Simulation summary

Calculations on the etch step (*Si)2(*SiH)Si(OH) + HBr(g) → (*Si)2(*SiH)SiBr + H2O(g) (HBr replacing OH) on Si(100)-(2×1) bearing one H and one OH per dimer, with the OH groups lined up along one side of the row (1.18 nm² cell) with rev-vdW-DF2//r2SCAN+rVV10 (remark: r2SCAN+rVV10 missed its lab check on barriers; a higher saddle may lie on the way; the saddle covers only a later part of the step) yield an activation barrier (from the start of the path) of 0.43 eV, a transition-state energy (relative to the separated reactants) of -0.07 eV and an overall barrier (largest rise from any state to a later one, desorption included) of 0.43 eV.

With RPBE//r2SCAN+rVV10, we obtain for the etch step (*CH2)2(*O)SiF + CH3F(g) → (*CH2)(*O)SiF2 + *CH2(CH3) (CH3F breaking the Si-C back bond; CH2 in place of two of the site's O neighbours) on α-cristobalite SiO2(101) with 4.9 single silanols per nm² (1.63 nm² cell) (remark: r2SCAN+rVV10 missed its lab check on barriers) an activation barrier (from the adsorbed state) of 3.79 eV, a transition-state energy (relative to the separated reactants) of 3.67 eV and a reverse barrier of 1.53 eV.